Calculated properties

compound	system	method	remark	ground-state Bader charge of Co [e]	Bader charge of Co with the core hole (hole charge included) [e]	Co local magnetic moment (spin part, ground state) [Bohr magnetons]	local spin moment ms(Co) with the core hole present [Bohr magnetons]
adsorbate-free Co (0001) facet	surface Co atom (bonded to 9 Co, and to S of the adsorbate; level with the adsorbate-free surface's top heavy atom) beside reacted MeSO3H (split into CH3O2S (on Co) and OH (on Co)), coverage 1.19 per nm²	r2SCAN on r2SCAN+rVV10 geometries	other products may be lower	-0.02	-0.10	1.50	0.40